{"compound": "vacuum-separated HfO2 (110) slab containing 8 cation planes and constructed from the non-centrosymmetric orthorhombic structure (space group Pca2_1)", "system": "polar axis along c, each face with 3 extra O in peroxide form per 36 Å² surface cell", "method": "one-shot HSE06 on r2SCAN+rVV10 orbitals and geometries", "remark": "not checked against measurements", "surface formation energy (mean of both faces, relative to the crystal and free O2 at 0 K) [J m-2]": 2.46, "ΔE vs. bulk m-phase (P21/c) and free O2 at 0 K [meV per cation]": 770.9, "bulk energy of the parent phase with respect to monoclinic P21/c bulk [meV per cation]": 71.9, "reaction energy per O added to the bare film as a peroxide from O2 (negative if favourable) [eV]": 0.595, "Δ(E_vac − E_VBM) relative to the bare film (bulk VBM, mean of the two faces) [eV]": 2.25}
{"compound": "M-phase (P21/c) ZrO2 (100) film with 6 layers of metal ions and vacuum on both sides", "system": "each surface carrying 2 added HCl per 28 Å²", "method": "LDA on r2SCAN+rVV10 geometries", "remark": "not checked against measurements", "surface formation energy (mean of both faces, relative to the crystal and free HCl at 0 K) [J m-2]": -0.46, "ΔE vs. bulk m-phase (P21/c) and free HCl at 0 K [meV per cation]": -131.5, "mean HCl uptake energy per molecule, relative to the adsorbate-free film (negative if downhill) [eV]": -1.966}
{"compound": "a free-standing (110) film of 12 cation layers cut from monoclinic (P21/c) Hf0.5Zr0.5O2", "system": "Hf and Zr in alternate planes, bare", "method": "one-shot HSE06 on r2SCAN+rVV10 orbitals and geometries", "remark": "not checked against measurements", "surface formation energy (mean of both faces) [J m-2]": 1.45, "ΔE vs. bulk monoclinic (P21/c) [meV per cation]": 287.3, "bulk energy of the parent phase with respect to monoclinic P21/c bulk [meV per cation]": 0.1}